Relaxed structures from a DFT study of Co substituting for Cu at the coincidence interface of Al-terminated θ-CuAl2(001) with N-terminated WC-type TaN(0001)

They can include metastable forms and reference structures, such as a clean host or a free molecule. Learned potentials proposed many of the starting structures, and made any amorphous part.

A slab (Al70CoCu34N60Ta45), relaxed in r2SCAN with the first 48 atoms held:
210
Lattice="6.0007 6.0007 0 -12.0015 6.0007 0 0 0 35.67" pbc="T T F"
Ta 0.441 1.294 13.439
Ta 2.414 3.296 13.401
Ta -6.003 5.741 13.444
Ta -8.792 6.501 13.379
Ta -3.972 7.672 13.428
Ta -4.737 10.483 13.443
Ta -2.379 2.1 13.466
Ta -5.167 2.895 13.484
Ta -0.363 4.107 13.478
Ta -3.17 4.881 13.535
Ta 4.445 5.267 13.467
Ta 1.62 6.073 13.479
Ta -1.151 6.881 13.515
Ta -6.811 8.509 13.485
Ta -2.006 9.705 13.464
N 0.851 2.896 14.829
N -1.916 3.66 14.823
N -4.884 4.519 14.79
N -7.643 5.353 14.808
N 0.045 5.705 14.819
N -10.351 6.089 14.806
N -2.757 6.54 14.824
N -5.588 7.357 14.766
N 2.057 7.645 14.844
N -8.462 8.091 14.787
N -3.585 9.213 14.848
N -1.157 0.886 14.882
N 2.834 4.846 14.869
N -6.291 10.122 14.871
N -0.752 8.518 15.038
Al -6.489 4.3 15.822
Al -5.239 8.851 15.843
Al -0.708 2.571 15.868
Al 3.184 6.413 15.864
Al -8.789 6.513 15.942
Al -2.411 8.03 15.896
Al -5.866 11.696 15.854
Al 2.431 3.262 15.98
Cu -4.394 6.072 15.993
Al 0.871 7.958 16.275
Cu -2.256 4.601 16.615
Al 0.235 5.35 16.665
Al -6.303 6.619 17.544
Al -4.516 4.263 17.617
Cu -1.063 0.654 17.703
Cu -2.762 2.56 17.84
Cu -3.429 9.233 17.809
Cu -8.434 8.206 17.868
N -1.25 0.968 6.515
N 0.751 2.969 6.51
N -2.046 3.766 6.535
N -4.841 4.563 6.535
N 2.753 4.971 6.513
N -7.643 5.362 6.508
N -0.045 5.766 6.534
N -10.449 6.167 6.499
N -2.842 6.562 6.536
N -5.645 7.365 6.512
N 1.956 7.767 6.533
N -8.447 8.169 6.498
N -0.841 8.562 6.533
N -3.644 9.365 6.512
N -6.45 10.17 6.506
Ta 0.403 1.315 7.564
Ta -2.394 2.114 7.592
Ta -5.192 2.912 7.6
Ta 2.405 3.318 7.561
Ta -0.393 4.114 7.589
Ta -3.191 4.912 7.605
Ta 4.405 5.317 7.573
Ta -5.994 5.714 7.578
Ta 1.607 6.115 7.591
Ta -8.796 6.516 7.553
Ta -1.191 6.912 7.602
Ta -3.994 7.715 7.579
Ta -6.795 8.516 7.566
Ta -1.992 9.714 7.578
Ta -4.796 10.515 7.564
N -1.177 0.893 9.141
N 0.822 2.896 9.135
N 2.827 4.899 9.139
N -7.568 5.285 9.136
N -10.377 6.09 9.124
N -5.571 7.291 9.14
N -8.372 8.095 9.124
N -3.567 9.287 9.14
N -6.373 10.092 9.134
N -1.975 3.694 9.162
N -4.768 4.488 9.163
N 0.027 5.695 9.161
N -2.766 6.486 9.165
N 2.027 7.694 9.161
N -0.768 8.487 9.162
Ta 0.423 1.292 10.541
Ta 2.426 3.294 10.535
Ta -8.775 6.49 10.525
Ta -6.774 8.494 10.546
Ta -4.773 10.489 10.542
Ta -2.374 2.093 10.57
Ta -5.172 2.892 10.581
Ta -0.375 4.093 10.568
Ta -3.172 4.889 10.588
Ta 4.429 5.293 10.554
Ta -5.972 5.692 10.555
Ta 1.628 6.094 10.569
Ta -1.17 6.891 10.585
Ta -3.97 7.686 10.554
Ta -1.968 9.687 10.557
N -1.175 0.89 11.993
N 0.82 2.891 11.978
N -1.98 3.698 12.025
N -4.779 4.498 12.026
N 2.835 4.899 11.992
N -7.58 5.293 11.98
N 0.025 5.701 12.018
N -10.387 6.095 11.968
N -2.763 6.479 12.026
N -5.59 7.309 11.982
N 2.022 7.699 12.018
N -8.379 8.102 11.964
N -0.774 8.499 12.023
N -3.571 9.29 11.986
N -6.373 10.095 11.997
Cu -10.683 7.268 17.718
Cu 2.154 6.402 18.075
Cu -0.389 3.385 18.163
Cu -6.938 3.853 18.228
Cu -6.052 9.087 18.199
Cu -3.801 6.676 18.256
Al -8.797 5.525 18.523
Al 3.875 4.609 18.868
Al -2.341 4.722 19.23
Al -1.693 7.631 19.226
Al -5.503 11.427 19.339
Al 0.293 5.636 19.521
Al 1.738 2.928 19.595
Al -4.445 2.512 19.699
Al -1.5 1.478 19.802
Al -5.591 5.414 19.823
Al -7.327 7.432 19.909
Al -4.343 8.593 19.937
Cu -0.524 3.564 20.623
Cu 2.429 6.337 20.575
Cu -9.597 6.6 20.583
Cu -6.555 3.333 20.705
Cu -3.512 6.379 20.724
Cu -6.492 9.539 20.694
Al 0.417 1.462 21.844
Al -7.623 5.413 21.822
Al 4.457 5.474 21.784
Al -2.666 2.574 21.886
Al 1.509 4.425 21.934
Al -1.491 5.526 21.9
Al 0.406 7.372 21.95
Al -4.463 10.447 21.927
Al -4.543 4.354 22.034
Al -5.65 7.347 22.01
Al -2.536 8.414 21.974
Al -8.636 8.538 22.033
Cu -0.55 3.486 23.03
Cu -3.513 6.432 23.137
Cu 2.446 6.454 23.084
Cu -6.593 3.386 23.173
Cu -9.617 6.439 23.188
Cu -6.552 9.478 23.198
Al -5.867 11.7 23.982
Al -1.681 1.636 24.086
Al -8.617 4.376 24.179
Al -2.592 4.421 24.24
Al 0.477 5.407 24.156
Al -4.518 8.459 24.171
Al -4.623 2.447 24.34
Al 3.39 4.378 24.251
Al -5.691 5.522 24.252
Al -7.616 7.447 24.302
Al 1.445 2.45 24.372
Al -1.512 7.269 24.632
Cu -0.511 3.514 25.592
Cu -3.679 6.5 25.561
Cu -0.773 9.377 25.634
Al -10.068 5.86 25.93
Al 2.539 6.458 25.879
Al -6.2 9.866 25.9
Cu -2.826 2.798 26.116
Al -0.748 0.942 26.33
Cu 1.911 4.203 26.328
Cu -5.884 7.417 26.269
Cu 0.086 5.957 26.429
Al -4.79 4.509 26.536
Al -7.496 5.588 26.491
Cu -8.27 8.46 26.529
Al -3.461 9.116 26.564
Cu 1.321 1.968 26.919
Al -2.148 5.053 27.029
Co -1.86 7.509 27.138
Cu 1.059 8.057 27.261
Al 4.268 5.018 27.895
Al -0.086 3.738 28.138
Al -3.929 6.76 28.082
Al -0.828 9.361 28.189
Al -2.515 1.827 28.457
Al -9.073 6.519 28.502
Al -6.656 8.447 28.521
Al -5.026 10.556 28.454
Al 1.77 5.726 28.584
Al 2.549 3.137 28.791
Al -0.675 6.491 28.836
Al 0.087 1.071 28.895
Al -6.284 5.819 28.931
Al -4.093 3.973 29.002

A slab (Al70CoCu34N60Ta45), relaxed in r2SCAN with the first 48 atoms held:
210
Lattice="6.0007 6.0007 0 -12.0015 6.0007 0 0 0 35.67" pbc="T T F"
Ta 0.441 1.294 13.439
Ta 2.414 3.296 13.401
Ta -6.003 5.741 13.444
Ta -8.792 6.501 13.379
Ta -3.972 7.672 13.428
Ta -4.737 10.483 13.443
Ta -2.379 2.1 13.466
Ta -5.167 2.895 13.484
Ta -0.363 4.107 13.478
Ta -3.17 4.881 13.535
Ta 4.445 5.267 13.467
Ta 1.62 6.073 13.479
Ta -1.151 6.881 13.515
Ta -6.811 8.509 13.485
Ta -2.006 9.705 13.464
N 0.851 2.896 14.829
N -1.916 3.66 14.823
N -4.884 4.519 14.79
N -7.643 5.353 14.808
N 0.045 5.705 14.819
N -10.351 6.089 14.806
N -2.757 6.54 14.824
N -5.588 7.357 14.766
N 2.057 7.645 14.844
N -8.462 8.091 14.787
N -3.585 9.213 14.848
N -1.157 0.886 14.882
N 2.834 4.846 14.869
N -6.291 10.122 14.871
N -0.752 8.518 15.038
Al -6.489 4.3 15.822
Al -5.239 8.851 15.843
Al -0.708 2.571 15.868
Al 3.184 6.413 15.864
Al -8.789 6.513 15.942
Al -2.411 8.03 15.896
Al -5.866 11.696 15.854
Al 2.431 3.262 15.98
Cu -4.394 6.072 15.993
Al 0.871 7.958 16.275
Cu -2.256 4.601 16.615
Al 0.235 5.35 16.665
Al -6.303 6.619 17.544
Al -4.516 4.263 17.617
Cu -1.063 0.654 17.703
Cu -2.762 2.56 17.84
Cu -3.429 9.233 17.809
Cu -8.434 8.206 17.868
N -1.25 0.968 6.515
N 0.751 2.969 6.51
N -2.046 3.766 6.535
N -4.841 4.563 6.535
N 2.753 4.971 6.513
N -7.643 5.363 6.508
N -0.045 5.766 6.534
N -10.449 6.167 6.499
N -2.842 6.563 6.536
N -5.645 7.365 6.512
N 1.955 7.767 6.533
N -8.447 8.169 6.498
N -0.841 8.562 6.533
N -3.644 9.365 6.512
N -6.45 10.17 6.506
Ta 0.403 1.316 7.564
Ta -2.394 2.114 7.592
Ta -5.192 2.912 7.6
Ta 2.405 3.317 7.561
Ta -0.393 4.114 7.589
Ta -3.191 4.912 7.605
Ta 4.405 5.317 7.573
Ta -5.994 5.714 7.578
Ta 1.607 6.115 7.591
Ta -8.796 6.516 7.553
Ta -1.191 6.912 7.602
Ta -3.994 7.715 7.578
Ta -6.795 8.516 7.566
Ta -1.992 9.714 7.578
Ta -4.796 10.516 7.564
N -1.177 0.893 9.141
N 0.822 2.896 9.135
N 2.827 4.899 9.139
N -7.568 5.285 9.136
N -10.377 6.09 9.124
N -5.571 7.291 9.14
N -8.372 8.095 9.124
N -3.567 9.287 9.14
N -6.373 10.092 9.134
N -1.975 3.694 9.162
N -4.768 4.488 9.163
N 0.028 5.695 9.161
N -2.766 6.486 9.165
N 2.027 7.694 9.161
N -0.768 8.487 9.162
Ta 0.423 1.292 10.541
Ta 2.426 3.294 10.534
Ta -8.775 6.49 10.525
Ta -6.774 8.494 10.546
Ta -4.773 10.489 10.542
Ta -2.374 2.093 10.57
Ta -5.172 2.892 10.581
Ta -0.375 4.093 10.568
Ta -3.172 4.889 10.588
Ta 4.429 5.293 10.554
Ta -5.972 5.692 10.555
Ta 1.628 6.094 10.569
Ta -1.17 6.891 10.585
Ta -3.97 7.686 10.554
Ta -1.968 9.687 10.557
N -1.175 0.89 11.993
N 0.82 2.891 11.978
N -1.981 3.698 12.025
N -4.779 4.498 12.026
N 2.835 4.899 11.992
N -7.58 5.293 11.98
N 0.025 5.701 12.019
N -10.387 6.095 11.968
N -2.763 6.479 12.026
N -5.59 7.309 11.982
N 2.022 7.7 12.018
N -8.379 8.103 11.964
N -0.774 8.499 12.023
N -3.571 9.29 11.986
N -6.373 10.095 11.997
Cu -10.686 7.276 17.715
Cu 2.147 6.405 18.075
Cu -0.381 3.377 18.168
Cu -6.938 3.874 18.214
Cu -3.794 6.683 18.246
Cu -6.067 9.101 18.201
Al -8.808 5.527 18.533
Al 3.861 4.609 18.896
Al -2.331 4.728 19.216
Al -1.685 7.65 19.199
Al -5.508 11.429 19.353
Al 0.293 5.628 19.515
Al 1.739 2.898 19.63
Al -4.417 2.531 19.703
Al -1.484 1.474 19.811
Al -5.573 5.439 19.812
Al -7.33 7.439 19.919
Al -4.369 8.592 19.93
Cu -0.531 3.559 20.633
Cu 2.423 6.342 20.574
Cu -9.595 6.577 20.62
Cu -6.534 3.347 20.671
Cu -3.487 6.396 20.703
Cu -6.5 9.536 20.729
Al -7.606 5.428 21.804
Al 4.474 5.494 21.794
Al 0.413 1.435 21.891
Al -2.667 2.55 21.905
Al 1.475 4.432 21.943
Al -1.491 5.517 21.903
Al 0.397 7.391 21.946
Al -2.552 8.479 21.926
Al -4.516 4.374 22.013
Al -4.499 10.447 21.964
Al -5.657 7.361 22.051
Al -8.634 8.502 22.073
Cu -0.557 3.47 23.042
Cu -6.552 3.451 23.123
Cu -3.543 6.453 23.097
Cu 2.401 6.467 23.087
Cu -9.615 6.435 23.214
Cu -6.572 9.443 23.252
Al -1.647 1.557 24.092
Al -8.562 4.374 24.137
Al 3.333 4.435 24.068
Al -5.826 11.592 24.127
Al -2.621 4.373 24.184
Al 0.355 5.467 24.205
Al -4.515 8.496 24.247
Al -4.597 2.45 24.333
Al -5.618 5.511 24.308
Al -1.562 7.465 24.304
Al 1.459 2.502 24.353
Al -7.632 7.41 24.453
Cu -3.558 6.502 25.522
Cu -0.508 3.42 25.566
Cu -6.633 3.464 25.61
Al -9.779 6.109 25.784
Al 2.554 6.354 25.878
Al -6.82 9.642 25.994
Cu -2.826 2.724 26.154
Cu -5.72 7.405 26.221
Al -0.741 0.859 26.392
Cu 2.619 3.99 26.373
Al -3.149 9.314 26.518
Cu 0.374 5.508 26.67
Al -4.639 4.491 26.788
Al -2.012 5.047 26.752
Al -7.261 5.564 26.799
Cu 1.264 2.044 26.896
Cu -1.511 7.455 26.855
Co -8.22 7.716 26.852
Cu 0.978 7.927 27.043
Al -3.745 6.988 28
Al -0.295 3.533 28.193
Al -5.092 10.209 28.2
Al 4.343 5.061 28.263
Al -0.751 9.326 28.271
Al -2.625 1.764 28.522
Al -9.311 6.253 28.471
Al -6.543 7.948 28.59
Al 2.657 2.97 28.744
Al 1.757 5.569 28.711
Al -0.876 6.231 28.936
Al 0.124 0.972 28.954
Al -3.055 4.407 29.213
Al -5.582 5.497 29.289

A slab (Al70CoCu34N60Ta45), relaxed in r2SCAN with the first 48 atoms held:
210
Lattice="6.0007 6.0007 0 -12.0015 6.0007 0 0 0 35.67" pbc="T T F"
Ta 0.441 1.294 13.439
Ta 2.414 3.296 13.401
Ta -6.003 5.741 13.444
Ta -8.792 6.501 13.379
Ta -3.972 7.672 13.428
Ta -4.737 10.483 13.443
Ta -2.379 2.1 13.466
Ta -5.167 2.895 13.484
Ta -0.363 4.107 13.478
Ta -3.17 4.881 13.535
Ta 4.445 5.267 13.467
Ta 1.62 6.073 13.479
Ta -1.151 6.881 13.515
Ta -6.811 8.509 13.485
Ta -2.006 9.705 13.464
N 0.851 2.896 14.829
N -1.916 3.66 14.823
N -4.884 4.519 14.79
N -7.643 5.353 14.808
N 0.045 5.705 14.819
N -10.351 6.089 14.806
N -2.757 6.54 14.824
N -5.588 7.357 14.766
N 2.057 7.645 14.844
N -8.462 8.091 14.787
N -3.585 9.213 14.848
N -1.157 0.886 14.882
N 2.834 4.846 14.869
N -6.291 10.122 14.871
N -0.752 8.518 15.038
Al -6.489 4.3 15.822
Al -5.239 8.851 15.843
Al -0.708 2.571 15.868
Al 3.184 6.413 15.864
Al -8.789 6.513 15.942
Al -2.411 8.03 15.896
Al -5.866 11.696 15.854
Al 2.431 3.262 15.98
Cu -4.394 6.072 15.993
Al 0.871 7.958 16.275
Cu -2.256 4.601 16.615
Al 0.235 5.35 16.665
Al -6.303 6.619 17.544
Al -4.516 4.263 17.617
Cu -1.063 0.654 17.703
Cu -2.762 2.56 17.84
Cu -3.429 9.233 17.809
Cu -8.434 8.206 17.868
N -1.25 0.968 6.515
N 0.751 2.969 6.51
N -2.046 3.766 6.535
N -4.841 4.563 6.535
N 2.753 4.971 6.513
N -7.643 5.362 6.508
N -0.045 5.766 6.534
N -10.449 6.167 6.499
N -2.842 6.562 6.536
N -5.645 7.365 6.513
N 1.956 7.767 6.533
N -8.447 8.169 6.498
N -0.841 8.562 6.533
N -3.644 9.365 6.512
N -6.45 10.17 6.506
Ta 0.403 1.315 7.564
Ta -2.394 2.114 7.592
Ta -5.192 2.912 7.6
Ta 2.405 3.318 7.561
Ta -0.393 4.114 7.589
Ta -3.191 4.912 7.605
Ta 4.405 5.317 7.573
Ta -5.994 5.714 7.578
Ta 1.607 6.115 7.591
Ta -8.796 6.516 7.553
Ta -1.191 6.912 7.603
Ta -3.994 7.715 7.579
Ta -6.795 8.516 7.566
Ta -1.992 9.714 7.578
Ta -4.796 10.515 7.564
N -1.177 0.893 9.141
N 0.822 2.896 9.135
N 2.827 4.899 9.139
N -7.568 5.285 9.136
N -10.377 6.09 9.124
N -5.571 7.291 9.14
N -8.372 8.095 9.125
N -3.567 9.287 9.14
N -6.373 10.092 9.134
N -1.975 3.694 9.162
N -4.768 4.488 9.163
N 0.027 5.695 9.161
N -2.766 6.486 9.165
N 2.027 7.694 9.161
N -0.768 8.487 9.162
Ta 0.423 1.292 10.541
Ta 2.426 3.294 10.535
Ta -8.775 6.49 10.525
Ta -6.774 8.494 10.547
Ta -4.773 10.489 10.542
Ta -2.374 2.093 10.57
Ta -5.172 2.892 10.581
Ta -0.375 4.093 10.568
Ta -3.172 4.889 10.588
Ta 4.429 5.293 10.554
Ta -5.972 5.692 10.555
Ta 1.628 6.094 10.569
Ta -1.17 6.891 10.585
Ta -3.97 7.686 10.554
Ta -1.968 9.687 10.557
N -1.175 0.89 11.993
N 0.82 2.891 11.978
N -1.981 3.698 12.025
N -4.779 4.498 12.026
N 2.835 4.899 11.991
N -7.58 5.293 11.98
N 0.025 5.7 12.018
N -10.387 6.095 11.968
N -2.763 6.479 12.026
N -5.59 7.309 11.982
N 2.022 7.7 12.018
N -8.379 8.103 11.964
N -0.774 8.499 12.023
N -3.571 9.291 11.986
N -6.373 10.095 11.997
Cu -10.682 7.284 17.74
Cu 2.169 6.394 18.091
Cu -0.377 3.369 18.18
Cu -6.94 3.854 18.202
Cu -3.772 6.663 18.235
Cu -6.066 9.085 18.187
Al -8.779 5.526 18.506
Al 3.878 4.616 18.88
Al -2.309 4.719 19.21
Al -1.667 7.619 19.193
Al -5.477 11.392 19.27
Al 0.316 5.612 19.54
Al 1.736 2.948 19.625
Al -4.372 2.515 19.739
Al -1.5 1.463 19.816
Al -5.585 5.405 19.809
Al -7.327 7.436 19.889
Al -4.37 8.538 19.911
Cu -9.604 6.611 20.544
Cu 2.437 6.316 20.62
Cu -6.525 3.312 20.66
Cu -0.539 3.55 20.666
Cu -3.49 6.349 20.694
Cu -6.494 9.546 20.685
Al -7.625 5.378 21.742
Al 4.487 5.506 21.826
Al -4.445 10.459 21.85
Al 0.437 1.481 21.867
Al -1.484 5.498 21.925
Al 0.408 7.354 21.946
Al -2.517 8.41 21.896
Al -2.633 2.526 21.962
Al -4.514 4.321 22.019
Al 1.477 4.433 22.003
Al -5.672 7.286 21.966
Al -8.633 8.555 22.017
Cu -6.567 3.388 23.149
Cu -0.537 3.483 23.105
Cu -9.546 6.431 23.136
Cu -3.511 6.389 23.098
Cu 2.449 6.435 23.16
Cu -6.545 9.499 23.159
Al -4.505 8.429 23.999
Al -5.715 11.689 23.986
Al -8.606 4.353 24.096
Al -1.599 1.566 24.16
Al 3.389 4.364 24.214
Al -5.652 5.499 24.229
Al -7.558 7.407 24.249
Al -4.563 2.416 24.288
Al -2.534 4.415 24.33
Al 0.404 5.468 24.28
Al 1.488 2.408 24.366
Al -1.553 7.391 24.416
Cu -6.783 3.482 25.644
Cu -0.442 3.48 25.646
Cu -3.6 6.442 25.576
Al -6.273 9.878 25.799
Al 2.515 6.375 25.928
Al -9.816 5.74 26.033
Cu -5.74 7.545 26.105
Cu -2.642 2.611 26.308
Cu 2.039 4.062 26.305
Al -4.526 4.202 26.325
Al -3.621 8.932 26.294
Al -0.629 0.716 26.38
Cu -8.205 8.189 26.548
Al -7.113 5.708 26.697
Cu 0.151 5.816 26.756
Cu 1.391 1.852 26.88
Al -2.111 5.082 27.09
Al -1.409 7.736 27.327
Cu 1.19 7.945 27.503
Al 4.247 4.765 27.836
Co -2.503 10.162 27.871
Al -0.06 3.557 28.123
Al -4.542 6.211 28.083
Al -6.507 8.355 28.401
Al -4.914 10.547 28.372
Al -6.202 3.896 28.472
Al -2.354 1.354 28.575
Al 1.77 5.503 28.605
Al -8.935 6.413 28.605
Al 2.585 2.942 28.83
Al -3.548 3.706 28.853
Al 0.305 1.012 28.973
Al -3.584 8.397 29.04

A slab (Al70Cu35N60Ta45), relaxed in r2SCAN with the first 48 atoms held:
210
Lattice="6.0007 6.0007 0 -12.0015 6.0007 0 0 0 35.67" pbc="T T F"
Ta 0.441 1.294 13.439
Ta 2.414 3.296 13.401
Ta -6.003 5.741 13.444
Ta -8.792 6.501 13.379
Ta -3.972 7.672 13.428
Ta -4.737 10.483 13.443
Ta -2.379 2.1 13.466
Ta -5.167 2.895 13.484
Ta -0.363 4.107 13.478
Ta -3.17 4.881 13.535
Ta 4.445 5.267 13.467
Ta 1.62 6.073 13.479
Ta -1.151 6.881 13.515
Ta -6.811 8.509 13.485
Ta -2.006 9.705 13.464
N 0.851 2.896 14.829
N -1.916 3.66 14.823
N -4.884 4.519 14.79
N -7.643 5.353 14.808
N 0.045 5.705 14.819
N -10.351 6.089 14.806
N -2.757 6.54 14.824
N -5.588 7.357 14.766
N 2.057 7.645 14.844
N -8.462 8.091 14.787
N -3.585 9.213 14.848
N -1.157 0.886 14.882
N 2.834 4.846 14.869
N -6.291 10.122 14.871
N -0.752 8.518 15.038
Al -6.489 4.3 15.822
Al -5.239 8.851 15.843
Al -0.708 2.571 15.868
Al 3.184 6.413 15.864
Al -8.789 6.513 15.942
Al -2.411 8.03 15.896
Al -5.866 11.696 15.854
Al 2.431 3.262 15.98
Cu -4.394 6.072 15.993
Al 0.871 7.958 16.275
Cu -2.256 4.601 16.615
Al 0.235 5.35 16.665
Al -6.303 6.619 17.544
Al -4.516 4.263 17.617
Cu -1.063 0.654 17.703
Cu -2.762 2.56 17.84
Cu -3.429 9.233 17.809
Cu -8.434 8.206 17.868
N -1.25 0.968 6.514
N 0.751 2.969 6.51
N -2.046 3.766 6.535
N -4.841 4.563 6.535
N 2.753 4.971 6.513
N -7.643 5.362 6.508
N -0.045 5.766 6.534
N -10.449 6.167 6.498
N -2.842 6.562 6.536
N -5.645 7.365 6.512
N 1.956 7.767 6.533
N -8.447 8.169 6.498
N -0.841 8.561 6.533
N -3.644 9.365 6.512
N -6.45 10.17 6.506
Ta 0.403 1.316 7.564
Ta -2.394 2.114 7.592
Ta -5.192 2.912 7.6
Ta 2.405 3.318 7.561
Ta -0.393 4.114 7.589
Ta -3.191 4.912 7.605
Ta 4.405 5.317 7.573
Ta -5.994 5.714 7.578
Ta 1.607 6.115 7.59
Ta -8.796 6.516 7.553
Ta -1.191 6.912 7.603
Ta -3.994 7.715 7.578
Ta -6.795 8.516 7.566
Ta -1.992 9.714 7.578
Ta -4.796 10.515 7.564
N -1.177 0.893 9.141
N 0.822 2.896 9.135
N 2.827 4.899 9.139
N -7.568 5.285 9.136
N -10.377 6.09 9.124
N -5.57 7.291 9.14
N -8.372 8.095 9.124
N -3.567 9.287 9.14
N -6.373 10.092 9.133
N -1.975 3.694 9.162
N -4.768 4.488 9.163
N 0.027 5.695 9.161
N -2.766 6.486 9.165
N 2.027 7.694 9.161
N -0.768 8.487 9.162
Ta 0.423 1.292 10.541
Ta 2.426 3.294 10.534
Ta -8.775 6.49 10.524
Ta -6.774 8.494 10.546
Ta -4.773 10.489 10.542
Ta -2.374 2.093 10.57
Ta -5.172 2.892 10.581
Ta -0.375 4.093 10.568
Ta -3.172 4.889 10.588
Ta 4.429 5.293 10.554
Ta -5.972 5.692 10.555
Ta 1.628 6.094 10.569
Ta -1.17 6.891 10.585
Ta -3.97 7.686 10.554
Ta -1.968 9.687 10.557
N -1.175 0.89 11.993
N 0.82 2.891 11.978
N -1.98 3.698 12.025
N -4.779 4.498 12.026
N 2.835 4.899 11.992
N -7.58 5.293 11.98
N 0.025 5.7 12.018
N -10.387 6.095 11.968
N -2.763 6.479 12.026
N -5.59 7.309 11.982
N 2.022 7.7 12.018
N -8.379 8.103 11.964
N -0.774 8.499 12.023
N -3.571 9.291 11.986
N -6.373 10.095 11.997
Cu -10.688 7.283 17.713
Cu 2.166 6.397 18.087
Cu -0.374 3.361 18.183
Cu -6.946 3.857 18.203
Cu -3.784 6.668 18.238
Cu -6.059 9.087 18.195
Al -8.797 5.529 18.519
Al 3.872 4.606 18.878
Al -2.305 4.724 19.205
Al -1.669 7.61 19.18
Al -5.496 11.416 19.32
Al 0.319 5.597 19.535
Al 1.745 2.899 19.636
Al -4.374 2.521 19.737
Al -1.505 1.458 19.814
Al -5.599 5.403 19.813
Al -7.341 7.424 19.899
Al -4.356 8.55 19.92
Cu 2.43 6.318 20.609
Cu -9.596 6.57 20.602
Cu -6.541 3.302 20.655
Cu -0.531 3.536 20.667
Cu -3.498 6.348 20.694
Cu -6.487 9.527 20.697
Al -7.615 5.377 21.8
Al 4.464 5.469 21.798
Al 0.425 1.459 21.859
Al -1.491 5.489 21.916
Al 0.403 7.331 21.919
Al -2.527 8.394 21.925
Al -4.442 10.427 21.897
Al -2.633 2.519 21.962
Al -4.519 4.318 22.008
Al 1.492 4.421 21.992
Al -5.665 7.299 21.976
Al -8.637 8.53 22.035
Cu -6.576 3.356 23.123
Cu -0.531 3.473 23.099
Cu -3.522 6.385 23.097
Cu 2.45 6.429 23.15
Cu -9.581 6.397 23.186
Cu -6.543 9.47 23.182
Al -5.824 11.696 23.95
Al -4.5 8.409 24.077
Al -1.638 1.604 24.201
Al -4.551 2.423 24.235
Al -8.564 4.329 24.186
Al 3.396 4.365 24.231
Al -5.688 5.466 24.228
Al -2.54 4.409 24.308
Al 0.416 5.473 24.258
Al -7.576 7.397 24.261
Al 1.484 2.42 24.376
Al -1.579 7.34 24.518
Cu -3.71 6.4 25.543
Cu -6.703 3.395 25.605
Cu -0.437 3.527 25.626
Al -9.875 5.918 25.835
Al -6.232 9.855 25.817
Al 2.519 6.402 25.939
Cu -5.821 7.487 26.136
Al -4.501 4.124 26.328
Cu 2.007 4.085 26.309
Al -0.656 0.656 26.404
Cu -2.56 2.613 26.395
Al -3.562 8.914 26.418
Cu -8.267 8.166 26.564
Al -7.209 5.568 26.678
Cu 0.169 5.886 26.709
Cu 1.3 1.899 26.907
Al -2.107 5.217 26.977
Al -1.266 7.79 27.492
Cu 1.328 7.913 27.696
Al 4.136 4.673 27.775
Al -4.588 6.181 28.022
Al -0.279 3.536 28.125
Cu -2.426 10.027 28.334
Al -4.982 10.534 28.333
Al -6.609 8.323 28.433
Al -9.028 6.456 28.503
Al -2.32 1.247 28.627
Al -5.997 3.9 28.572
Al 1.685 5.486 28.614
Al -3.28 3.736 28.81
Al 2.41 2.958 28.908
Al 0.308 1.007 29.033
Al -3.859 8.302 29.24
